Calculations on tetragonal Sn₂GaCa (I4/mmm, No. 139) with r2SCAN meta-GGA yield a bandwidth of hyperbolic dispersion of 0.00 eV and a ⟨ε_2^inter⟩ (800–2500 nm) of 34. Calculations on tetragonal SnAlPd₂La (P4/nmm, No. 129) with r2SCAN meta-GGA yield a bandwidth of hyperbolic dispersion of 0.00 eV and a ⟨ε_2^inter⟩ (800–2500 nm) of 41. With r2SCAN meta-GGA, we obtain for tetragonal ordered Hf₀.₅Zr₁.₅Cu (P4mm, No. 99) a bandwidth of hyperbolic dispersion of 0.00 eV and a ⟨ε_2^inter⟩ (800–2500 nm) of 42. Calculations on CaAg2Al2 (P4/nmm) with r2SCAN meta-GGA yield a bandwidth of hyperbolic dispersion of 0.00 eV and a ⟨ε_2^inter⟩ (800–2500 nm) of 30. With r2SCAN meta-GGA, we obtain for rhombohedral Zn₂RhSr (R3̄m, No. 166) a bandwidth of hyperbolic dispersion of 0.15 eV and a ⟨ε_2^inter⟩ (800–2500 nm) of 27. With r2SCAN meta-GGA, we obtain for rhombohedral Zn₂Mg₂SrGe₂ (R3̄m, No. 166) a bandwidth of hyperbolic dispersion of 0.00 eV and a ⟨ε_2^inter⟩ (800–2500 nm) of 18. With r2SCAN meta-GGA, we obtain for YRh2GaGe (I4mm) a bandwidth of hyperbolic dispersion of 0.00 eV and a ⟨ε_2^inter⟩ (800–2500 nm) of 26. Calculations on Sr2CaAl9 (R-3m) with r2SCAN meta-GGA yield a bandwidth of hyperbolic dispersion of 0.00 eV and a ⟨ε_2^inter⟩ (800–2500 nm) of 58. Calculations on orthorhombic Zn₄Ag (Immm, No. 71) with r2SCAN meta-GGA yield a bandwidth of hyperbolic dispersion of 0.00 eV and a ⟨ε_2^inter⟩ (800–2500 nm) of 52. Calculations on Ca5InGa2 (I4/mcm) with r2SCAN meta-GGA yield a bandwidth of hyperbolic dispersion of 0.00 eV and a ⟨ε_2^inter⟩ (800–2500 nm) of 25. With r2SCAN meta-GGA, we obtain for YbNi2B2C (I4/mmm) a bandwidth of hyperbolic dispersion of 0.00 eV and a ⟨ε_2^inter⟩ (800–2500 nm) of 39. Calculations on tetragonal CuBaAsF (P4/nmm, No. 129) with r2SCAN meta-GGA yield a bandwidth of hyperbolic dispersion of 1.13 eV and a ⟨ε_2^inter⟩ (800–2500 nm) of 0.62. With r2SCAN meta-GGA, we obtain for orthorhombic GaZn₂Mg₂ (Immm, No. 71) a bandwidth of hyperbolic dispersion of 0.00 eV and a ⟨ε_2^inter⟩ (800–2500 nm) of 38. With r2SCAN meta-GGA, we obtain for monoclinic NiMg₃La (P2₁/m, No. 11) a bandwidth of hyperbolic dispersion of 0.00 eV and a ⟨ε_2^inter⟩ (800–2500 nm) of 52. Calculations on tetragonal AuPt₄Y₂Ge₃ (P4̄m2, No. 115) with r2SCAN meta-GGA yield a bandwidth of hyperbolic dispersion of 0.00 eV and a ⟨ε_2^inter⟩ (800–2500 nm) of 35. Calculations on monoclinic GaRhMg₄ (C2/c, No. 15) with r2SCAN meta-GGA yield a bandwidth of hyperbolic dispersion of 0.00 eV and a ⟨ε_2^inter⟩ (800–2500 nm) of 63.